{"formula": "RbCdInCl6", "sg": "P312, No. 149", "case": "(11-20)-oriented surface, 10.0 Å thick film", "xc": "GGA-PBEsol", "electron affinity [eV]": 4.17}